First-principles data

formula	theory	hole barrier from the first layer into the second [eV]	calculated first layer's gap [eV]	calculated second layer's gap [eV]
SrZrO3/SrSnO3 heterojunction on SrSnO3(001)	a dielectric-dependent hybrid + spin-orbit coupling	0.114	5.89	4.28